DFT results

| compound | space group | case | theory | remark | result | measured |
|---|---|---|---|---|---|---|
| tetragonal hafnium dioxide | - | +1.8% shear, axes [001] and [110] | LDA | without LO-TO splitting | highest Γ-point phonon frequency 677 cm⁻¹ | unstrained HfO2 (monoclinic, P21/c): highest zone-centre phonon 774 cm⁻¹ (highest Raman-active mode, Raman spectroscopy) |
| MgTaRh2 | P4/mmm, #123 | - | LDA | - | cell volume per atom 14.9 Å³/atom | - |